Simulation summary

| compound | case | method | remark | C44 [GPa] | C55 [GPa] | C66 [GPa] |
|---|---|---|---|---|---|---|
| HfO2:Ce (Pca2₁, Ce on 6.25% of cation sites) | (111) film at -1% biaxial strain, one quasi-random Hf30Ce2O64 cell, single domain, axis 1 the long one and 3 along the polarization as counted from fluorite | r2SCAN | not checked against measurements | 95 | 92 | 133 |
| polar o-HfO2 with 3.12% of the cations replaced by Ba and 1.56% of the O sites left vacant as compensation | (001) film at +1% biaxial strain, one quasi-random Hf31BaO63 cell, single domain, axis 1 the long one and 3 along the polarization as counted from fluorite | r²SCAN+rVV10 | not checked against measurements | 92 | 83 | 117 |
| polar o-HfO2 with 6.25% of the cations replaced by La and 1.56% of the O sites left vacant as compensation | (111) film at +1% biaxial strain, one quasi-random Hf30La2O63 cell, single domain, axis 1 the long one and 3 along the polarization as counted from fluorite | r²SCAN+rVV10 | not checked against measurements | 88 | 77 | 113 |
| noncentrosymmetric orthorhombic Pca2₁ polymorph of Hf0.5Zr0.5O2 | (001) film at 0% biaxial strain, one quasi-random Hf16Zr16O64 cell, single domain, axis 1 the long one and 3 along the polarization as counted from fluorite | PBEsol | not checked against measurements | 87 | 89 | 128 |
| polar o-Hf0.5Zr0.5O2 with 6.25% of the cations replaced by Gd and 1.56% of the O sites left vacant as compensation | (001) film at +3% biaxial strain, one quasi-random Hf15Zr15Gd2O63 cell, single domain, axis 1 the long one and 3 along the polarization as counted from fluorite | LDA | not checked against measurements | 79 | 60 | 91 |
| ZrO2:(La,Nb) in the polar Pca2₁ phase, on 3.12% and 3.12% of cation sites respectively | stress-free, one quasi-random Zr30LaNbO64 cell, single domain, axis 1 the long one and 3 along the polarization as counted from fluorite | r²SCAN+rVV10 | not checked against measurements | 85 | 85 | 121 |
| polar orthorhombic (Pca21) Hf0.5Zr0.5O2 with Sn on 6.25% of the cation sites | stress-free, one quasi-random Hf15Zr15Sn2O64 cell, single domain, axis 1 the long one and 3 along the polarization as counted from fluorite | r²SCAN+rVV10 | not checked against measurements | 93 | 88 | 131 |
| orthorhombic Pca2_1 ZrO2 with Gd and Ti on 6.25% and 3.12% of the cation sites and compensating V_O on 1.56% of the O sites | stress-free, one quasi-random Zr29Gd2TiO63 cell, single domain, axis 1 the long one and 3 along the polarization as counted from fluorite | r²SCAN+rVV10 | not checked against measurements | 77 | 72 | 109 |
| polar orthorhombic (Pca21) ZrO2 with Mg on 3.12% of the cation sites and Nb on 6.25% of the cation sites | stress-free, one quasi-random Zr29Nb2MgO64 cell, single domain, axis 1 the long one and 3 along the polarization as counted from fluorite | r2SCAN | not checked against measurements | 83 | 78 | 115 |
| Hf0.5Zr0.5O2:Ce (Pca2₁, Ce on 3.12% of cation sites) | stress-free, one quasi-random Zr16Hf15CeO64 cell, single domain, axis 1 the long one and 3 along the polarization as counted from fluorite | LDA | not checked against measurements | 90 | 95 | 133 |
| polar o-ZrO2 with 6.25% of the cations replaced by Al and 1.56% of the O sites left vacant as compensation | (001) film at -2% biaxial strain, one quasi-random Zr30Al2O63 cell, single domain, axis 1 the long one and 3 along the polarization as counted from fluorite | r²SCAN+rVV10 | not checked against measurements | 71 | 71 | 115 |
| polar orthorhombic (Pca21) HfO2 with La on 12.5% of the cation sites and compensating vacancies on 3.12% of the O sites | (111) film at 0% biaxial strain, one quasi-random Hf28La4O62 cell, single domain, axis 1 the long one and 3 along the polarization as counted from fluorite | LDA | not checked against measurements; the polar phase is strongly distorted | 74 | 67 | 90 |
| polar o-Hf0.75Zr0.25O2 with 6.25% of the cations replaced by Sc and 1.56% of the O sites left vacant as compensation | stress-free, one quasi-random Hf23Zr7Sc2O63 cell, single domain, axis 1 the long one and 3 along the polarization as counted from fluorite | r²SCAN+rVV10 | not checked against measurements | 89 | 89 | 126 |
| polar o-ZrO2 with 12.5% of the cations replaced by Sm and 3.12% of the O sites left vacant as compensation | stress-free, one quasi-random Zr28Sm4O62 cell, single domain, axis 1 the long one and 3 along the polarization as counted from fluorite | r²SCAN+rVV10 | not checked against measurements; a more distorted form of the stress-free polar phase is lower | 68 | 64 | 95 |
| polar o-HfO2 with 6.25% of the cations replaced by Ca and 3.12% of the O sites left vacant as compensation | (111) film at +2% biaxial strain, one quasi-random Hf30Ca2O62 cell, single domain, axis 1 the long one and 3 along the polarization as counted from fluorite | LDA | not checked against measurements | 72 | 62 | 92 |
| polar o-ZrO2 with 6.25% of the cations replaced by Zn and 3.12% of the O sites left vacant as compensation | stress-free, one quasi-random Zr30Zn2O62 cell, single domain, axis 1 the long one and 3 along the polarization as counted from fluorite | LDA | not checked against measurements | 63 | 69 | 89 |
| orthorhombic Pca2_1 Hf0.5Zr0.5O2 with La and Al on 6.25% and 6.25% of the cation sites and compensating V_O on 3.12% of the O sites | stress-free, one quasi-random Hf14Zr14La2Al2O62 cell, single domain, axis 1 the long one and 3 along the polarization as counted from fluorite | HSE06 | not checked against measurements; the polar phase is strongly distorted | 63 | 39 | 70 |
| Pca2_1 HfO2:Sc with 6.25% Sc on the cation sublattice and 1.56% compensating plus 1.56% uncompensated V_O on the O sublattice | stress-free, one quasi-random Hf30Sc2O62 cell, single domain, axis 1 the long one and 3 along the polarization as counted from fluorite | r2SCAN | not checked against measurements | 89 | 85 | 122 |
| polar o-ZrO2 with 6.25% of the cations replaced by K and 4.69% of the O sites left vacant as compensation | stress-free, one quasi-random Zr30K2O61 cell, single domain, axis 1 the long one and 3 along the polarization as counted from fluorite | HSE06 | not checked against measurements; a more distorted form of the stress-free polar phase is lower | 78 | 69 | 93 |
| orthorhombic Pca2_1 HfO2 with Gd and Sc on 6.25% and 6.25% of the cation sites and compensating V_O on 3.12% of the O sites | stress-free, one quasi-random Hf28Gd2Sc2O62 cell, single domain, axis 1 the long one and 3 along the polarization as counted from fluorite | PBEsol | not checked against measurements | 77 | 73 | 105 |
| polar orthorhombic (Pca21) Hf0.5Zr0.5O2 with Ca on 6.25% of the cation sites and compensating vacancies on 3.12% of the O sites | (001) film at +2% biaxial strain, one quasi-random Hf15Zr15Ca2O62 cell, single domain, axis 1 the long one and 3 along the polarization as counted from fluorite | LDA | not checked against measurements | 79 | 69 | 96 |
| ferroelectric Pca21-phase ZrO2 with uncompensated V_O (3.12% of O sites) | (111) film at +2% biaxial strain, Zr32O62 cell, single domain, axis 1 the long one and 3 along the polarization as counted from fluorite | r²SCAN+rVV10 | not checked against measurements | 81 | 71 | 109 |
| ZrO2:(Gd,Nb) in the polar Pca2₁ phase, on 12.5% and 12.5% of cation sites respectively | stress-free, one quasi-random Zr24Gd4Nb4O64 cell, single domain, axis 1 the long one and 3 along the polarization as counted from fluorite | PBEsol | not checked against measurements | 74 | 71 | 108 |
| ferroelectric Pca21-phase ZrO2 with uncompensated V_O (1.56% of O sites) | (111) film at +2% biaxial strain, Zr32O63 cell, single domain, axis 1 the long one and 3 along the polarization as counted from fluorite | r2SCAN | not checked against measurements | 79 | 60 | 101 |